PBE0-D3(BJ) on r²SCAN+rVV10 geometries run on hydrogenated amorphous silicon carbonitride (a-SiCN:H, 39 at.% H, Si36N22C28H54 cell), reaction Si-H + CH3OH → Si-OCH3 + H2 of one molecule with one Si-H bond, for a single site chosen for its low-energy transition state, bond length 1.5 Å, the Si under attack bound to 2 H, 1 N and 1 C and the departing H to 1 Si (remark: not checked against measurements; the glass is a bond-switching model) finished: energy of the pre-reaction complex relative to the gas-phase molecule and the bare glass = -0.58 eV
r²SCAN+rVV10 run on hydrogenated amorphous SiC with 42 atomic percent hydrogen (simulated as Si40C44H60), reaction Si-CH3 + HF → Si-F + CH4 of one molecule with one Si-CH3 bond, one Si–C bond (1.85 Å, chosen for a low saddle-point energy), Si under attack 4-fold coordinated by C, leaving C shared by 3 H and 1 Si at 105°, 111° and 116° to the bond (remark: not checked against measurements; the glass is a bond-switching model) finished: energy of the pre-reaction complex relative to the gas-phase molecule and the bare glass = -0.50 eV